[PET-MAD-S 1.6 (machine-learned potential)] cubic PtRb₂H₆ in Fm3̄m, #225, (110)-oriented surface, 11.9 Å film: specific surface energy = 0.22 J/m2
[vdW-DF] hexagonal In₃Au₂ in P6₃/mmc, #194, (0001)-oriented surface, 13.2 Å film (remark: doubtful: it includes the strain energy of another functional's geometry): specific surface energy = 0.56 J/m2
[MACE-MPA-0 (machine-learned potential)] orthorhombic CuSr₂ in Pnma, #62, (010)-oriented surface, 6.4 Å film: specific surface energy = 0.42 J/m2
[PBEsol] RbPtO6I in P312, (11-20) surface, 7.8 Å film: specific surface energy = 0.97 J/m2
[r2SCAN] rhombohedral PdIr₂Fe in R3̄m, #166, (112̄0)-oriented surface, 4.0 Å film (remark: doubtful: it includes the strain energy of another functional's geometry): specific surface energy = 2.47 J/m2
[r²SCAN+D3(BJ)] Mg3N2 in R-3c, (11-20) surface, 8.1 Å film: specific surface energy = 1.97 J/m2
[HSE06] La2MnNiO6 in P21/c, (010) surface, 5.4 Å film: specific surface energy = 1.23 J/m2
[r2SCAN] orthorhombic Rh₃Mn₂Si in Cmmm, #65, (010)-oriented surface, 6.3 Å film (remark: doubtful: it includes the strain energy of another functional's geometry): specific surface energy = 1.90 J/m2
[HSE06] tetragonal Co₂Rh in P4/nmm, #129, (100)-oriented surface, 6.5 Å film (remark: doubtful: it includes the strain energy of another functional's geometry): specific surface energy = 2.11 J/m2
[r²SCAN+D3(BJ)] tetragonal SrCsCl₃, (100)-oriented surface, 11.6 Å film (remark: doubtful: it includes the strain energy of another functional's geometry): specific surface energy = 0.33 J/m2
[HSE06] Pd5In2Ge in Pbam, (100) surface, 11.2 Å film (remark: doubtful: it includes the strain energy of another functional's geometry): specific surface energy = 1.00 J/m2
[PBEsol] monoclinic Al₄Cu₂Co in Cm, #8, (010)-oriented surface, 4.1 Å film: specific surface energy = 1.72 J/m2
[r2SCAN] cubic MgS₂ in Pa3̄, #205, (001)-oriented surface, 12.1 Å film: specific surface energy = 0.48 J/m2
[LDA] ZrTi2GeO8 in Cmm2, (100) surface, 9.7 Å film (remark: doubtful: it includes the strain energy of another functional's geometry): specific surface energy = 1.09 J/m2
[HSE12s] Ca2SnO4 in Pbam, (100) surface, 8.6 Å film (remark: doubtful: it includes the strain energy of another functional's geometry): specific surface energy = 1.74 J/m2
[WC] tetragonal Al₃RhRu₂ in P4/mmm, #123, (110)-oriented surface, 8.4 Å film (remark: doubtful: it includes the strain energy of another functional's geometry): specific surface energy = 2.56 J/m2
[WC] cubic Zn₃Pd in Pm3̄m, #221, (111)-oriented surface, 8.8 Å film (remark: doubtful: it includes the strain energy of another functional's geometry): specific surface energy = 1.11 J/m2
[SG4] orthorhombic W₂VGeSi₅ in Fmm2, #42, (010)-oriented surface, 6.8 Å film (remark: doubtful: it includes the strain energy of another functional's geometry): specific surface energy = 2.70 J/m2
[r²SCAN+SOC] Sr2MgBi2 in Cmc21, (100) surface, 4.9 Å film (remark: doubtful: it includes the strain energy of another functional's geometry): specific surface energy = 0.64 J/m2
[PBEsol+SOC] USb in Pm-3m, (110) surface, 7.8 Å film: specific surface energy = 0.98 J/m2
[r2SCAN] TiTa2Nb2 in C2/m, (110) surface, 4.3 Å film: specific surface energy = 2.54 J/m2
[HISS] InSn3 in I4/mmm, (100) surface, 9.3 Å film (remark: doubtful: it includes the strain energy of another functional's geometry): specific surface energy = 0.34 J/m2
[HSE06] Ta3Nb4Mn in P4/mmm, (110) surface, 6.8 Å film (remark: doubtful: it includes the strain energy of another functional's geometry): specific surface energy = 1.91 J/m2
[PET-OMat-S (machine-learned potential)] monoclinic Sn₂Ag₄Ba₃ in C2/m, #12, (010)-oriented surface, 9.6 Å film: specific surface energy = 0.50 J/m2